DFT results

Sr$_2$CoIrIn$_4$ (Amm2) by PET-OMat-S (machine-learned potential) => heat of formation -0.3 eV/atom
CoNi2Ag (R-3m) by HSE (remark: doubtful: the cell isn't fully relaxed) => heat of formation 0.1 eV/atom
AgErTe2 (R-3m) by r²SCAN (remark: doubtful: the cell isn't fully relaxed) => heat of formation -1.2 eV/atom
BaSrBi$_2$O$_2$Te$_3$ (Cm) by MACE-MPA-0 (machine-learned potential) => heat of formation -1.5 eV/atom
RuPtNiSi3 (R3m, #160) by GGA-PBEsol => heat of formation -0.3 eV/atom
HfNb3P2 (I4mm) by TM (remark: doubtful: it includes the strain energy of another functional's geometry) => heat of formation -0.9 eV/atom
In3BN2P2 (P-4m2) by LDA (remark: doubtful: it includes the strain energy of another functional's geometry) => heat of formation 0.0 eV/atom
Ta$_2$PtAl$_3$ (P3m1) by GGA-PBEsol => heat of formation -0.2 eV/atom
ordered Hg$_{0.75}$Zn$_{0.25}$S (R3m) by SevenNet-0 (machine-learned potential) => heat of formation -0.3 eV/atom
Ti$_2$TaRh (P4/mmm) by r²SCAN => heat of formation -0.5 eV/atom
CuSe2O5 (C2/c) by r2SCAN+D3(BJ) (remark: not the ground state) => heat of formation -0.8 eV/atom
MgZnSi$_2$As$_4$ (Pc) by PET-MAD-S 1.6 (machine-learned potential) => heat of formation -0.3 eV/atom